Simulation summary

## NaAgCl₅ (sodium silver chloride) in C2/c
r²SCAN+rVV10 results
sodium electric field gradient (V_zz): 0.80 ×10²¹ V/m²
EFG asymmetry (Na): 0.33
magnitude of the Na quadrupole coupling constant: 2.00 MHz
highest zero-field quadrupole resonance frequency of the Na nuclei: 1.02 MHz
silver electric field gradient (V_zz): -4.15 ×10²¹ V/m²
EFG asymmetry (Ag): 0.66

## Pt₆Cu₂In intermetallic in P4₂/mnm
DFT (r2SCAN) results
copper electric field gradient (V_zz): -1.50 ×10²¹ V/m²
EFG asymmetry (Cu): 0.12
magnitude of the Cu quadrupole coupling constant: 8.00 MHz
highest zero-field quadrupole resonance frequency of the Cu nuclei: 4.01 MHz
indium electric field gradient (V_zz): -6.74 ×10²¹ V/m²
EFG asymmetry (In): 0.05

## RbVBr3 in P-3c1
r²SCAN+U+rVV10 results
rubidium electric field gradient (V_zz): 1.55 ×10²¹ V/m²
EFG asymmetry (Rb): 0.13
magnitude of the Rb quadrupole coupling constant: 5.01 MHz
highest zero-field quadrupole resonance frequency of the Rb nuclei: 2.51 MHz

## SrY₂GeN₄ in Cmcm
DFT (r2SCAN) results
strontium electric field gradient (V_zz): 3.22 ×10²¹ V/m²
EFG asymmetry (Sr): 0.71
magnitude of the Sr quadrupole coupling constant: 23.7 MHz
highest zero-field quadrupole resonance frequency of the Sr nuclei: 3.79 MHz
yttrium electric field gradient (V_zz): 4.94 ×10²¹ V/m²
EFG asymmetry (Y): 0.23

## Hf₄Pd₁₅In intermetallic in P4/mmm
DFT (r2SCAN) results
indium electric field gradient (V_zz): 1.54 ×10²¹ V/m²
EFG asymmetry (In): 0.00
magnitude of the In quadrupole coupling constant: 28.7 MHz
highest zero-field quadrupole resonance frequency of the In nuclei: 4.79 MHz

## MnIrZn₄ intermetallic in Cmcm
DFT (r2SCAN) results
manganese electric field gradient (V_zz): -8.32 ×10²¹ V/m²
EFG asymmetry (Mn): 0.17
magnitude of the Mn quadrupole coupling constant: 66.4 MHz
highest zero-field quadrupole resonance frequency of the Mn nuclei: 19.8 MHz

## Ba₂Ga₂Al₃ intermetallic in C2/m
DFT (r2SCAN) results
barium electric field gradient (V_zz): -4.27 ×10²¹ V/m²
EFG asymmetry (Ba): 0.46
magnitude of the Ba quadrupole coupling constant: 24.4 MHz
highest zero-field quadrupole resonance frequency of the Ba nuclei: 12.6 MHz
gallium electric field gradient (V_zz): 7.72 ×10²¹ V/m²
EFG asymmetry (Ga): 0.04

## La₃Mg₂Sn₄ intermetallic in C2/m
DFT (r2SCAN) results
magnesium electric field gradient (V_zz): 0.64 ×10²¹ V/m²
EFG asymmetry (Mg): 0.41
magnitude of the Mg quadrupole coupling constant: 3.08 MHz
highest zero-field quadrupole resonance frequency of the Mg nuclei: 0.896 MHz